Simulation summary

Within ωB97X-D3(BJ), gaseous SnF3Br⁺ (doublet, cation of: bromotrifluorotin) is found to have a Sn–F distance (center to ligand) of 1.854 Å, a d(Sn–Br) of 2.635 Å, a minimum bond angle θ(Br–Sn–F) of 96 °, a maximum bond angle θ(Br-Sn-F) of 102 °, a minimum F-Sn-F angle of 116 ° and a maximum F-Sn-F angle of 118 °.
Within ωB97X-D3(BJ), gaseous SnF(OH)2 (name: fluorodihydroxotin) is found to have a d(Sn–F) of 1.937 Å, a Sn–O distance (center to ligand) of 1.957 Å, a θ(F–Sn–O) of 106 ° and an angle between two Sn–O bonds of 104 °.
Within ωB97X-D3(BJ), gaseous SnF2I (name: difluoroiodotin) is found to have a Sn–F distance (center to ligand) of 1.917 Å, a d(Sn–I) of 2.647 Å, an angle between two Sn–F bonds of 101 ° and a θ(F–Sn–I) of 109 °.
Within ωB97X-D3(BJ), gaseous SnF2(NH2)⁺ (singlet, cation of: amidodifluorotin) (remark: a structure keeps a stray imaginary mode) is found to have a Sn–F distance (center to ligand) of 1.849 Å, a d(Sn–N) of 1.898 Å, an angle between two Sn–F bonds of 112 ° and a θ(F–Sn–N) of 124 °.